Calculated properties

Y3ScTe8 (C2, #5) was studied in DFT (r2SCAN), where its volume per atom equals 30.1 Å^3/atom.